Calculated properties

Calculations on a sheet of HfSTe with r²SCAN yield an ionization potential of 5.48 eV. Calculations on ZrTiSe2S2 (P-3m1) (2 + 2 superlattice) with PBE+D3(BJ) yield an elastic constant C33 of 49.92 GPa, an elastic constant C44 of 16.18 GPa and a Poisson's ratio (Hill average) of 0.202. Calculations on In3AsSb2 (P3m1) with GGA-PBEsol yield a lattice constant a of 4.512 Å, a lattice constant c of 11.06 Å, a density of 5.646 g/cm³, a mean distance to the nearest neighbour of 2.728 Å and a mean distance from As to its 4 nearest neighbours of 2.698 Å. Calculations on trigonal CdHgZn2S2Se2 (P3m1, No. 156) (periodic 1/1 multilayer) with PET-OMAD-S (machine-learned potential) yield a volume of 23.6 Å³ per atom. With PBE+D3(BJ), we obtain for a sheet of PbI2 a lattice constant a of 4.545 Å, a mean distance to the nearest neighbour of 3.244 Å and a height between the outermost atoms of 3.813 Å. In experiments on CdS (P63mc), a = 4.135, c = 6.749 Å (wurtzite, 298 K) and the density is 4.82 g/cm³ (hexagonal, 298 K). With GGA-PBE, we obtain for wurtzite CdS (P63mc) a lattice constant a of 4.197 Å, a lattice constant c of 6.828 Å, a density of 4.607 g/cm³, a mean distance to the nearest neighbour of 2.565 Å and a mean distance from Cd to its 4 nearest neighbours of 2.567 Å. As measured, WS2 (P63/mmc) has a band gap of 1.35 eV (indirect, bulk). With HSE06@PBE, we obtain for WS2 (P63/mmc) a computed band gap of 1.34 eV. With GGA-PBEsol, we obtain for tetragonal Fe4CoCuNi2 (P4/mmm, No. 123) (periodic 2/2 multilayer) (remark: doubtful: it includes the strain energy of another functional's geometry) a formation energy of 0.04 eV per atom. With PET-OMAD-S (machine-learned potential), we obtain for rhombohedral Cs2TlInCl6 (R3m, No. 160) (periodic 2/2 multilayer) a volume of 33.2 Å³ per atom. Calculations on orthorhombic Fe4NiPtB6 (Amm2, No. 38) (periodic 1/1 multilayer) with LDA (remark: doubtful: it includes the strain energy of another functional's geometry) yield a formation energy of -0.34 eV per atom. With SCAN, we obtain for orthorhombic KNaLi2Te2 (Pmma, No. 51) (periodic 1/1 multilayer) (remark: doubtful: it includes the strain energy of another functional's geometry) a formation energy of -1.17 eV per atom. With PBE+rVV10L, we obtain for trigonal W2Ta2S3Te3Se2 (P3m1, No. 156) a density of states within about 0.4 eV of the Fermi level of 0.494 states/eV per atom.